Calculations on a copper indium telluride (001)/magnesium selenide (100) junction with r²SCAN+rVV10 with HSE06 band edges yield a valence-band offset (CuInTe₂ minus MgSe) of 0.19 eV and a conduction-band offset (CuInTe₂ minus MgSe) of -1.51 eV.

With r²SCAN+rVV10, we obtain for bilayer ZrTe (remark: this method failed a lab check: work of separation) a separation energy per unit area of 0.489 J m⁻².

With r²SCAN+rVV10, we obtain for an yttrium monosilicide (111)/barium ditelluride (100) stack (remark: this method failed a lab check: work of separation) a work of separation per unit area of 1.30 J m⁻².

With r²SCAN+rVV10, we obtain for a ruthenium dioxide (100)/strontium cyanamide (011̄2) stack a closest atomic contact across the interface of 2.07 angstrom and an interface dipole barrier of 2.09 eV.